First-principles data

NaCeS₂ in R3̄m by DFT-HSE06 → maximum atom-resolved spin moment 0.982 Bohr magnetons
BaScSiF in P4/nmm, +0.75% biaxial strain in the (100) plane by evGW0@PBEsol → theoretical minimum direct band gap 1.811 eV
HfAuCd2 in F-43m by SCAN → density of electronic states g(E) within roughly 0.2 eV on either side of the Fermi level 0.355 states/eV per atom, Fermi velocity averaged over the Fermi surface 6.798 10⁵ m/s
ω-Nb, [11̄00] axis strained uniaxially by -1.5% by HSEsol → density of electronic states g(E) within roughly 0.2 eV on either side of the Fermi level 0.803 states/eV per atom, Fermi velocity averaged over the Fermi surface 5.436 10⁵ m/s, E_strain 2.383 meV per atom, uniaxial stress (tension positive) -3.078 GPa
La3Ag2Al in P-3m1 by RPA@r2SCAN → formation energy -0.3 eV per atom
ordered Ga₀.₄Al₀.₆Sb₀.₆As₀.₄ in Imm2 by DFT-r2SCAN → hole eff. mass (directional harmonic avg.) 0.265 m₀
HfV₃C₂N₂ in P3m1 by DFT-PBEsol → single-crystal elastic constant C33 565.7 GPa, single-crystal elastic constant C44 177.0 GPa, Voigt-Reuss-Hill Poisson ratio ν_VRH 0.256, longitudinal wave velocity of the polycrystalline aggregate 7.897 km/s, transverse wave speed c_T in a polycrystalline solid 4.520 km/s, Debye characteristic temperature from elastic data 701.3 K
ordered Sr₀.₅Ca₀.₅Al₀.₅Ga₀.₅ in F4̄3m by DFT-HSE06 → formation energy -0.2 eV per atom
SrMg3Pd2 in P6/mmm by HSE12 → theoretical energy band gap 0.0 eV
AlSeH in P1 by r2SCAN+D3(BJ) (remark: doubtful: the differences between the cells may be largely numerical noise or rounding; without LO-TO splitting) → highest optical phonon frequency at Γ 4363 1/cm
Cs2Na2Mg4As3P in I4mm, at 8 GPa by DFT-PBEsol (remark: doubtful) → average ε_∞ 7.856, direction-averaged n(0) 2.803
HfAg₂In in P2/m by DFT-r2SCAN (remark: doubtful) → bulk elastic modulus 98 GPa
Y₆NbO₁₂ in R3̄ by MACE-MPA-0 (machine-learned potential) → mean atomic volume 14 A^3/atom
PbGe₁₂Si₃ in P3m1 by DFT (LDA) → mean atomic volume 22 A^3/atom
VMo₂CrO₆ in R3 by DFT (LDA) → density of electronic states g(E) within roughly 0.2 eV on either side of the Fermi level 0.445 states/eV per atom
Sr₂Cu₂ZnO₂S₂ in I4/mmm by DFT-r2SCAN → theoretical minimum direct band gap 1.554 eV